DFT results

formula & symmetry & functional & calculated band gap [eV] \\
\hline
Rb3NaAu2Bi2 & Pm & PBEsol+D3(BJ) & 0.55 \\
hafnium tantalum nitride Hf2Ta3N4 & P-3m1, no. 164 & rVV10 & 0.00 \\